First-principles data

PET-OMat-S (machine-learned potential) gives B2 CuZr (-1% axial strain in the [110] direction) an atomic volume of 17.4 A^3/atom.
PBE gives NbMo3S8 in No. 44 (+0.5% (001) biaxial strain) (remark: doubtful) an electronic density of states near the Fermi level (within about 0.4 eV) of 0.237 states/eV per atom.
PBE gives molybdenum mononitride (MoN) in No. 194 (+1.8% [1-100]/[0001] shear strain) a mean nearest-neighbor separation of 2.150 Å, a distance from molybdenum to the closest atom in its first coordination shell of 2.131 Å and a maximum distance from Mo to its first-shell neighbors of 2.235 Å.
PBE gives TaSiGe2 in P3m1 an electronic density of states near the Fermi level (within about 0.2 eV) of 0.704 states/eV per atom and an average electron speed at the Fermi level of 2.529 10⁵ m/s.
PBEsol gives a 2D slab of NbOBrI a theoretical band gap of 0.72 eV.
HSE06@PBE predicts that MgCd2S3 in No. 156 has a theoretical minimum direct band gap of 2.412 eV.
PBE gives Mn2PtPd3Ni6 in Pmm2 a density of 10.44 g cm⁻³, a mean nearest-neighbor separation of 2.580 Å, a unit-cell edge length a of 3.688 Å, a cell length b of 3.733 Å, a c-axis lattice parameter of 11.28 Å and an average of the 12 shortest interatomic distances from the Mn site of 2.625 Å.
revPBE gives CoPt2NiSi4 in No. 6 (-3% axial strain in the [001] direction) an electronic density of states near the Fermi level (within about 0.2 eV) of 0.259 states/eV per atom.
LDA gives FeCoC2O6 in R-3 a unit-cell edge length a of 4.599 Å, a c-axis lattice parameter of 14.35 Å, a density of 4.451 g cm⁻³, a mean nearest-neighbor separation of 1.442 Å, a distance from oxygen to the closest atom in its first coordination shell of 1.289 Å and a maximum distance from O to its first-shell neighbors of 1.289 Å.
PET-OMat-S (machine-learned potential) gives Ag2CuSn in No. 25 (+1% axial strain in the [001] direction) an atomic volume of 17.9 A^3/atom.
PBEsol gives BaSrHf2O6 in No. 123 (-1.5% (001) biaxial strain) a mean in-plane stress (negative in compression) of -6.640 GPa.
PBE+U gives GdSO4F in No. 62 a maximum local spin moment of 6.830 μB.
PBE gives titanium(III) nitride (TiN) an electronic density of states near the Fermi level (within about 0.2 eV) of 0.427 states/eV per atom, an average electron speed at the Fermi level of 6.983 10⁵ m/s, a G_H of 187.2 GPa, a VRH Young's modulus of 458.1 GPa, a C11 of 575.3 GPa and a C12 of 126.6 GPa. As measured, TiN (Fm-3m) has a shear modulus of 173 GPa (Brillouin scattering), a Young's modulus of 450 GPa (298 K), a C11 of 625 GPa (cubic) and a C12 of 165 GPa (cubic).
PBEsol gives YSc2AlN4 in I4/mmm (+2% uniaxial strain along [100]) a c-axis lattice parameter of 8.740 Å, a density of 4.693 g cm⁻³, a mean nearest-neighbor separation of 2.130 Å, a distance from scandium to the closest atom in its first coordination shell of 2.180 Å, a maximum distance from Sc to its first-shell neighbors of 2.336 Å and a mean transverse strain ε_trans of -0.389 %.
LDA gives In3ScN4 in Pm an atomic volume of 14.9 A^3/atom.
PET-OMAD-S (machine-learned potential) predicts that Na3ScCl6 in No. 14 (-0.8% (001) biaxial strain) has an elastic strain energy of 0.449 meV atom⁻¹ and a mean in-plane stress (negative in compression) of -0.392 GPa.